Calculated properties

When Ca2PtAu3 (R-3m) (cell parameters taken from Ca2PtNi3) is calculated with r2SCAN, the ρλ figure of merit for c-axis transport is 14.96 10⁻¹⁶ Ω m².
We ran r2SCAN on Zr2Pt3Al (R-3m) and found that its ρλ figure of merit for c-axis transport is 12.37 10⁻¹⁶ Ω m².
When RuPdO2 (R-3m) is calculated with PBEsol (remark: doubtful: two programs disagree under PBEsol), the ρλ figure of merit for c-axis transport is 42.47 10⁻¹⁶ Ω m².
When Ti3Ru2Ir (P4/mmm) is calculated with r2SCAN, the ρλ figure of merit for c-axis transport is 22.90 10⁻¹⁶ Ω m².
We ran EV93 on Hf2TaC2N (I4mm) and found that its ρλ figure of merit for c-axis transport is 17.90 10⁻¹⁶ Ω m².
We ran r2SCAN on Nb4TiMo (P-3m1) and found that its ρλ figure of merit for c-axis transport is 6.215 10⁻¹⁶ Ω m².
When SrMg2Ag3 (P6/mmm) is calculated with r2SCAN, the ρλ figure of merit for c-axis transport is 7.772 10⁻¹⁶ Ω m².
We ran r2SCAN on CaCuGe (P63/mmc) (remark: doubtful: it relaxed to a cell whose proportions differ from the given one's by over 8%) and found that its ρλ figure of merit for c-axis transport is 20.63 10⁻¹⁶ Ω m².
When YScGe (P4/nmm) is calculated with r2SCAN, the ρλ figure of merit for c-axis transport is 27.25 10⁻¹⁶ Ω m².
We ran PBEsol on LaNiZn4 (P-6m2) and found that its ρλ figure of merit for c-axis transport is 11.07 10⁻¹⁶ Ω m².
We ran PBEsol on CaY2Au3 (P4/mmm) and found that its ρλ figure of merit for c-axis transport is 15.68 10⁻¹⁶ Ω m².
We ran PBEsol on Mg2WCu3 (P4/mmm) (cell parameters taken from Mg2WRh3) and found that its ρλ figure of merit for c-axis transport is 15.14 10⁻¹⁶ Ω m².